Simulation summary

Formula & Case & Theory & Remark & Thermodynamically stable charge state with E$_{F}$ at the valence band maximum of amorphous In$_{2}$O$_{3}$ [e] & Stable charge state at the CBM of amorphous In$_{2}$O$_{3}$ [e] \\
\hline
complex of one oxygen vacancy and 2 fluorine atoms near the a-HfO$_{2}$/a-In$_{2}$O$_{3}$ interface & within non-crystalline HfO$_{2}$, 2.0 Å from interface no. 1 & HISS & one site in one model; shallow levels aren't counted & 1 & 0.00 \\